HSE06 hybrid DFT predicts that Al4Sb2SeTe2 in Cc, monoclinic has a theoretical band gap of 2.00 eV.

r2SCAN+rVV10 predicts that CsCu2S2TaTe2 in Ama2, orthorhombic (remark: with most of the surface rearranged) has a weighted surface energy γ̄ (Wulff shape) of 0.33 J/m2, a fractional area of the dominant set of symmetry-equivalent faces on the Wulff polyhedron of 47 % and a flatness of the equilibrium crystal shape of 1.2.

HSE06 hybrid DFT predicts that LiGdSi2N4 in I-4 has a theoretical band gap of 5.14 eV.

r2SCAN+rVV10 gives As16CrGa12Mg3 in I-43m, cubic a maximum local magnetic moment of 2.50 μB, a net magnetization of 0.00 T, a magnitude of the spin polarization at the Fermi level of 0.00 % and an energetic preference for ferromagnetism over the lowest-lying alternative ordering of -13 meV per magnetic atom.

r2SCAN meta-GGA predicts that the (001) surface plane of HfN5Ti4 in I4/mmm, tetragonal has a specific surface energy of 1.42 J/m2.

r2SCAN meta-GGA predicts that VZn in Cmme, orthorhombic has a bulk modulus B of 145 GPa.

r2SCAN meta-GGA gives the (0001) surface of NaMgAlB26C6N20 in P3 (remark: may be polar) a specific surface energy of 0.15 J/m2.

r2SCAN meta-GGA predicts that CeNb2C3 in P-3m1 has a cell volume per atom of 12.8 Å^3/atom.

Measurements on WO3 (P21/c) find an electronic permittivity of 5 (300 K). r2SCAN meta-GGA predicts that tungstic oxide in Ima2, orthorhombic has an ε_elec from r2SCAN of 5.30.

r2SCAN meta-GGA gives Co5O10Tl2 in P-1, triclinic a cell volume per atom of 12.8 Å^3/atom.

DFT (PBEsol) predicts that the (011) surface plane of N3TaZr in Cmcm, orthorhombic has an ionization potential of 5.84 eV.

r2SCAN+rVV10 predicts that the (010) surface plane of F2HO6RbTe2 in P1, triclinic (remark: may be polar) has a specific surface energy of 0.77 J/m2.

r2SCAN meta-GGA predicts that the (107) surface of Y3Ge8 in Immm has a workfunction of 3.99 eV.

r2SCAN+U gives Rb2CoTe3O12 in C2/m a formation energy of -1.33 eV per atom.

r2SCAN meta-GGA predicts that the V_O^{0} defect in Gd2O7Pd2 in P2_1, monoclinic has a net moment change per monovacancy (ΔM_vac) of 0.00 μB.

r2SCAN, against HSE06's band edges predicts that P on S's site in zinc-blende ZnS in F-43m has an acceptor transition level relative to the valence band maximum of 1.13 eV, a distance of the deepest charge transition level from the closer band edge of 1.13 eV and an E_peak of the acceptor emission of 1.88 eV.

r2SCAN+rVV10 predicts that HfLi2Rb2Te4 in C222, orthorhombic has a theoretical band gap of 2.06 eV.

r2SCAN+rVV10 predicts that the (210) surface plane of In2IrLi in Fm-3m, cubic has a workfunction of 3.83 eV.

r2SCAN+rVV10 gives the (130) surface plane of Cl6K2PbSn in P2_1/c, monoclinic a specific surface energy of 0.27 J/m2.

r2SCAN meta-GGA predicts that the (10-12) surface plane of In2Pt3 in P6_3/mmc, hexagonal has a specific surface energy of 1.30 J/m2.

r2SCAN meta-GGA predicts that the (11-22) surface plane of Al2LiN3Sr in P6_3/mmc, hexagonal has an ionization potential of 1.74 eV.

r2SCAN+rVV10 predicts that the (100) surface of Sn9Te10 in P4/mmm has a specific surface energy of 0.33 J/m2.

r2SCAN+rVV10 gives the V_O^{0} defect in Bi2O6Sr in P-31m, trigonal a net moment change per monovacancy (ΔM_vac) of 0.00 μB.

r2SCAN+rVV10 gives Zn3In3As4Te2 in P-4m2 a G-modulus of 21 GPa and a Young's modulus of 56 GPa.

r2SCAN meta-GGA predicts that CaSc4InN3 in Cmcm has a bulk modulus B of 91 GPa.

r2SCAN meta-GGA gives Cu4Al in I4/m a ρ of 7.83 g cm⁻³, a decomposition energy ΔEd (compound minus competing phases) of 6 meV atom⁻¹, a cohesive energy (E_coh) of 3.99 eV per atom and a N(EF) of 0.28 per eV per atom.

r2SCAN meta-GGA gives potassium bismuthate in P-31c, trigonal a ρ of 5.72 g cm⁻³, a decomposition energy ΔEd (compound minus competing phases) of 6 meV atom⁻¹ and a cohesive energy (E_coh) of 3.61 eV per atom.

r2SCAN meta-GGA predicts that GdO4Pa in I4_1/amd, tetragonal has a magnetization M of 0.00 μ_B/atom.

r2SCAN meta-GGA predicts that the (210) surface plane of Hf2N4Si in Fd-3m, cubic has a specific surface energy of 1.51 J/m2.

r2SCAN+rVV10 gives PdSr3 in Pnma, orthorhombic a cell volume per atom of 38.5 Å^3/atom.

vdW-DF-cx predicts that CaNSr in P3m1, trigonal has a ρ of 3.04 g cm⁻³, a decomposition energy ΔEd (compound minus competing phases) of 18 meV atom⁻¹ and a N(EF) of 0.30 per eV per atom.

r2SCAN meta-GGA predicts that C3NTi3W in Pm-3m, cubic has a G-modulus of 224 GPa and a Young's modulus of 542 GPa.